When Au on the Ag site (AuAg) (next to 12 Ag) in PtAg₄ (space group R3̄m) (1 in 28) is calculated with PBEsol, the electronic density of states near the Fermi level (within about 0.4 eV) is 0.324 states/eV per atom.
We ran r2SCAN on a neutral Ru vacancy (next to 3 Pt and 9 Ru) in Ru5Pt (space group P-62m) (36-atom cell) and found that its electronic density of states near the Fermi level (within about 0.4 eV) is 0.920 states/eV per atom.
When Nb on the Ta site (NbTa) in Ta₂RhC (space group R3̄m) (1 in 14) is calculated with HSE12, the electronic density of states near the Fermi level (within about 0.4 eV) is 0.339 states/eV per atom.
When TiNb₃C₂N₂ (space group R3m) is calculated with HSE06, the electronic density of states near the Fermi level (within about 0.4 eV) is 0.242 states/eV per atom.
We ran TM on Ti₃AgS₆ (space group P3̄1c) and found that its electronic density of states near the Fermi level (within about 0.4 eV) is 0.461 states/eV per atom.
When Ge on the Si site (GeSi) (8-fold site) in Nb₅Si₄ (space group P6₃/mcm) (1 in 16) is calculated with PBEsol, the electronic density of states near the Fermi level (within about 0.4 eV) is 0.544 states/eV per atom.
We ran r2SCAN on LaPt₄CuGa₂ (space group R3̄m) and found that its electronic density of states near the Fermi level (within about 0.4 eV) is 0.382 states/eV per atom.
We ran r2SCAN+SOC on ordered Zr₁.₅Ti₁.₅Au (space group Pmm2) and found that its electronic density of states near the Fermi level (within about 0.4 eV) is 0.987 states/eV per atom.
When Nb₅Si₂P (space group Fmmm) is calculated with PBEsol, the electronic density of states near the Fermi level (within about 0.4 eV) is 0.515 states/eV per atom.
We ran r2SCAN on F on the O site (FO) in Ca₃ZnO (space group R3̄m) (1 in 7) and found that its electronic density of states near the Fermi level (within about 0.4 eV) is 0.554 states/eV per atom.
When a neutral Sn-site vacancy (VSn) (site 4 of 4) in Sn₄GeSi₇ (space group Cm) (36-atom cell) is calculated with LDA, the electronic density of states near the Fermi level (within about 0.4 eV) is 0.133 states/eV per atom.
We ran vdW-DF2 on Li₂MnZrSe₄ (space group P2/m) (remark: not the ground state) and found that its electronic density of states near the Fermi level (within about 0.4 eV) is 0.180 states/eV per atom, its spin polarisation in the vicinity of the Fermi level is 47.58 % and its largest atomic spin magnetic moment is 4.323 Bohr magnetons.
When Rh on the Ir site (RhIr) (4-fold site) in BaIr₂Sn₂ (space group Cmme) (1 in 12) is calculated with optB88-vdW, the electronic density of states near the Fermi level (within about 0.4 eV) is 0.623 states/eV per atom.
When Au3In3Sn (space group R-3) is calculated with HSE06, the electronic density of states near the Fermi level (within about 0.4 eV) is 0.343 states/eV per atom.
When PdPtSi2 (space group Pmn21) is calculated with WC, the electronic density of states near the Fermi level (within about 0.4 eV) is 0.272 states/eV per atom.
We ran HSE06 on Mo on the vanadium site (Mo_V) in VRu₂Si (space group P4/mmm) (1 in 8) (remark: doubtful: the cell isn't fully relaxed) and found that its electronic density of states near the Fermi level (within about 0.4 eV) is 0.151 states/eV per atom, its spin polarisation in the vicinity of the Fermi level is 82.59 %, its total magnetic moment per cell is 9.055 Bohr magnetons and its largest atomic spin magnetic moment is 1.523 Bohr magnetons.
We ran r2SCAN on Hf2NbVN4 (space group P3m1) and found that its electronic density of states near the Fermi level (within about 0.4 eV) is 0.341 states/eV per atom.
We ran PBEsol on Ti₆CO₂ (space group Pnnm) and found that its electronic density of states near the Fermi level (within about 0.4 eV) is 0.750 states/eV per atom.
When Se on the Te site (SeTe) (site 3 of 3) in Y₈Sb₃Te₄ (space group C2/m) (1 in 8) is calculated with HSE06, the electronic density of states near the Fermi level (within about 0.4 eV) is 0.389 states/eV per atom.
When a neutral Ni-site vacancy (VNi) in MoNi₃ (space group P6₃/mmc) (24-atom cell) is calculated with HSEsol, the electronic density of states near the Fermi level (within about 0.4 eV) is 0.644 states/eV per atom.
When SrCaPd4In2 (space group P-6m2) is calculated with mBEEF, the electronic density of states near the Fermi level (within about 0.4 eV) is 0.445 states/eV per atom.
We ran AM05 on PtAg₄Cu₃ (space group Pmmm) and found that its electronic density of states near the Fermi level (within about 0.4 eV) is 0.288 states/eV per atom.
We ran revTPSS on ordered RuGe₀.₁₂₅Si₀.₈₇₅ (space group P4/mmm) and found that its electronic density of states near the Fermi level (within about 0.4 eV) is 0.164 states/eV per atom.
When Pb on the Al site (PbAl) (next to 1 Al and 11 Cu) in Cu₈Al₃ (space group C2/m) (11.1% Pb) is calculated with LDA, the electronic density of states near the Fermi level (within about 0.4 eV) is 0.259 states/eV per atom.